Calculations on FeCo$_3$ (P6$_3$/mmc, #194) with AM05 (remark: doubtful: it includes the strain energy of another functional's geometry) yield a formation energy of 0.1 eV/atom.
With PBEsol, we obtain for LaZrNbO$_6$ (P-31c, #163) a formation energy of -3.2 eV/atom.
Calculations on TiFeCoGe (F-43m, #216) with PBEsol yield a formation energy of -0.5 eV/atom.
With MACE-MPA-0 (machine-learned potential), we obtain for Hf5IrGa2 (I4/mmm) a formation energy of -0.4 eV/atom.
With r2SCAN, we obtain for Ti$_2$Fe$_2$Co$_2$AlGa (P-4m2, #115) a formation energy of -0.4 eV/atom.
Calculations on CaMg$_6$Pr (P-6m2, #187) with MACE-MPA-0 (machine-learned potential) yield a formation energy of -0.1 eV/atom.
Calculations on CdZn$_2$Se$_2$Te (P3m1, #156) with r2SCAN yield a formation energy of -0.7 eV/atom.
Calculations on RhCo3Ag2 (Amm2) with r2SCAN yield a formation energy of 0.3 eV/atom.
Calculations on Fe$_9$Ge (C2/m, #12) with MACE-MPA-0 (machine-learned potential) yield a formation energy of 0.0 eV/atom.
Calculations on In$_4$GaAlSb$_6$ (Cm, #8) with PET-MAD-S 1.6 (machine-learned potential) yield a formation energy of -0.2 eV/atom.
With r²SCAN+rVV10, we obtain for YAuGa (C2/m, #12) a formation energy of -0.9 eV/atom.
Calculations on Co$_6$Pt$_2$FeNi (Amm2, #38) with GAM (remark: doubtful: it includes the strain energy of another functional's geometry) yield a formation energy of 0.1 eV/atom.
Calculations on SrAg2SnS4 (I222) with MS0 yield a formation energy of -0.8 eV/atom.
Calculations on Y$_2$Pd$_4$In$_3$ (P-3m1, #164) with HSE06 (remark: doubtful: it includes the strain energy of another functional's geometry) yield a formation energy of -0.9 eV/atom.
With LDA, we obtain for SnGeS4 (P-42c) (remark: doubtful: it includes the strain energy of another functional's geometry) a formation energy of -0.4 eV/atom.
With PBEsol, we obtain for Hf2O (P-3m1) a formation energy of -1.8 eV/atom.
Calculations on Ga$_2$Al$_2$PSb$_3$ (P1, #1) (P1 order with 42% unlike pairs) with HSE06 yield a formation energy of -0.3 eV/atom.
Calculations on Mo$_5$WRu$_4$ (P4/mmm, #123) with LDA (remark: doubtful: it includes the strain energy of another functional's geometry) yield a formation energy of 0.3 eV/atom.
Calculations on MnFe$_2$Al (F-43m, #216) with HSE06 (remark: not the ground state; doubtful: it includes the strain energy of another functional's geometry) yield a formation energy of -0.1 eV/atom.
Calculations on Pd$_{14}$Ni$_6$Sb$_7$ (R-3, #148) with PBE yield a formation energy of -0.3 eV/atom.
With N12, we obtain for Pt$_5$S$_3$Se$_6$Te (P3m1, #156) (remark: doubtful: it includes the strain energy of another functional's geometry) a formation energy of -0.3 eV/atom.
With PBEsol, we obtain for VPdN$_2$ (I-42d, #122) a formation energy of -0.3 eV/atom.
Calculations on RuCo$_2$AgCu$_4$ (R-3m, #166) with SevenNet-0 (machine-learned potential) yield a formation energy of 0.3 eV/atom.
Calculations on Rb2PdPtO4 (Amm2, #38) with LDA yield a formation energy of -1.2 eV/atom.
With r2SCAN, we obtain for Cu$_2$HgSnS$_4$ (Aem2, #39) a formation energy of -0.3 eV/atom.
Calculations on Fr$_2$SnH$_6$ (P-3m1, #164) with PET-MAD-S 1.6+D3(BJ) (machine-learned potential) yield a formation energy of -0.1 eV/atom.
Calculations on ErRu2GeC (Cmcm) with PBEsol yield a formation energy of -0.5 eV/atom.
Calculations on Mg$_2$CdPbSeTe$_3$ (Pm, #6) with PBEsol yield a formation energy of -0.6 eV/atom.
With PBEsol, we obtain for La$_4$Y$_2$Si$_3$Se$_3$ (C2/m, #12) a formation energy of -1.3 eV/atom.
With RPA@r²SCAN, we obtain for Mg$_2$ZrTiN$_4$ (P2/m, #10) a formation energy of -1.4 eV/atom.
Calculations on Mg$_2$Ni$_2$Al (Immm, #71) with MACE-MPA-0 (machine-learned potential) yield a formation energy of -0.3 eV/atom.
Calculations on Hg$_4$Se$_3$S (P-43m, #215) with PBEsol yield a formation energy of -0.2 eV/atom.